DFT results

MoSeTe (space group No. 164)
functional: TPSS
remark: doubtful: it includes the strain energy of another functional's geometry
E_f: -0.44 eV atom⁻¹

Tl2In2IClBr2 (space group P4mm)
functional: PET-OMat-S (machine-learned potential)
volume: 35.3 Å^3/atom

α-Ta2C (space group P-3m1)
functional: PBE
average DOS within approximately ±0.2 eV of the Fermi level: 0.239 states/eV per atom
unscreened plasma energy averaged over polarisation directions: 3.551 eV
Drude plasma frequency for light polarized in the basal plane: 3.409 eV
Drude plasma energy ħω_p along the c axis: 3.819 eV
mean ρ_0 × λ over crystal directions: 23.03 10⁻¹⁶ Ω m²
ab-plane ρ × λ: 24.98 10⁻¹⁶ Ω m²

Ba₂O₆TiZr (space group No. 99)
functional: PBE
lowest zone-center optical phonon frequency (negative if imaginary): 82.29 cm^-1
average high-frequency dielectric constant: 5.250
directionally averaged long-wavelength refractive index: 2.291
birefringence (n_e − n_o): -0.100